Q: What does PBEsol give for a neutral V_O center in monoclinic Si₂COS (space group Cc, no. 9) (30-atom cell, from the pure elements)?
A: The defect formation enthalpy ΔHf is 5.00 eV.